With TM, we obtain for the (11-20) surface of LaPd2Ga [R-3m] (4.4 Å film) a DOS near E<sub>F</sub> (about ±0.2 eV) of 0.450 states/eV per atom.
Calculations on NbScC<sub>2</sub>(11-20) [P6<sub>3</sub>/mmc, No. 194] (film 4.8 angstroms in thickness) with HSE03 yield a DOS near E<sub>F</sub> (about ±0.2 eV) of 0.389 states/eV per atom.
With rev-vdW-DF2, we obtain for NbHf<sub>2</sub>CN<sub>2</sub>(110) [I4mm, No. 107] (film 11.2 angstroms in thickness) a DOS near E<sub>F</sub> (about ±0.2 eV) of 0.314 states/eV per atom.
With r2SCAN+SOC, we obtain for CuRu<sub>2</sub>Ti<sub>3</sub>(110) [P4/mmm, No. 123] (film 8.6 angstroms in thickness) a DOS near E<sub>F</sub> (about ±0.2 eV) of 0.825 states/eV per atom.
Calculations on Sn<sub>6</sub>CaSr(10-11) [R-3m, No. 166] (film 11.5 angstroms in thickness) with DFT (r2SCAN) yield a DOS near E<sub>F</sub> (about ±0.2 eV) of 0.367 states/eV per atom.
With mBEEF, we obtain for MgPt2Ga [P63/mmc] a DOS near E<sub>F</sub> (about ±0.2 eV) of 0.339 states/eV per atom.
With OFR2, we obtain for platinum(110) [I4/mmm, No. 139] (film 16.6 angstroms in thickness) a DOS near E<sub>F</sub> (about ±0.2 eV) of 1.221 states/eV per atom.
With DFT (PBEsol), we obtain for a film with its surfaces parallel to the (100) planes of CuSrO<sub>2</sub> (approximately 9 Å thick, with Ni on the outermost Cu sites) a DOS near E<sub>F</sub> (about ±0.2 eV) of 0.399 states/eV per atom, a spin polarisation near the Fermi level of -39.67 % and a maximum local spin moment of 0.543 μB.
With DFT (r2SCAN), we obtain for Ni<sub>2</sub>SrSb<sub>2</sub>(100) [P4/nmm, No. 129] (film 6.7 angstroms in thickness) a DOS near E<sub>F</sub> (about ±0.2 eV) of 0.731 states/eV per atom.
Calculations on nickel bismuthide(100) [Cmcm, No. 63] (film 9.2 angstroms in thickness) with DFT (r2SCAN) (remark: doubtful) yield a DOS near E<sub>F</sub> (about ±0.2 eV) of 0.566 states/eV per atom.
With DFT (r2SCAN), we obtain for Al<sub>3</sub>NiNb<sub>2</sub>(10-10) [P6<sub>3</sub>/mmc, No. 194] (film 4.4 angstroms in thickness) a DOS near E<sub>F</sub> (about ±0.2 eV) of 0.763 states/eV per atom.
Calculations on CoHf<sub>2</sub>Si<sub>2</sub>(010) [C2/m, No. 12] (film 7.7 angstroms in thickness) with DFT (PBEsol) yield a DOS near E<sub>F</sub> (about ±0.2 eV) of 0.842 states/eV per atom.